| Formula | Space group | Method | Mean Bader charge (Y) [e] | Mean Bader charge (Co) [e] | Mean Bader charge (Sn) [e] |
|---|---|---|---|---|---|
| cubic YCo4Sn12 | Im-3, cubic | r2SCAN meta-GGA | 1.58 | -0.55 | 0.05 |